r²SCAN run on Hf5TaC4 [C2/m] finished: bulk elastic modulus = 194 GPa